r2SCAN predicts that MgTaPt6 (space group P4/mmm) has an average volume per atom of 15 Å^3/atom.

HSE06 predicts that Mg6Zn3HgS2Te8 (space group Cm) (+1% biaxial strain in the (100) plane) has an average volume per atom of 31 Å^3/atom.